{"compound": "Sn3BiSbSe6", "space_group": "P312", "method": "DFT-HSE06", "remark": "doubtful: the cell and its end members may not have kept one structure", "excess enthalpy over a mechanical mixture of P3̄1m Sn₃Sb₂Se₆ and P3̄1m Sn₃Bi₂Se₆ [meV per atom]": 0.951}